PBEsol+DMFT at 600 K with a fixed double counting predicts that hexagonal CaLaNi10 [#191] (double counting: fixed, kelvin: 600) has a percentage of magnetic-ion-derived states at the poorer edge of the DMFT gap E_g, reported as 0 if E_g is zero or set by a wide band of 0.00 %.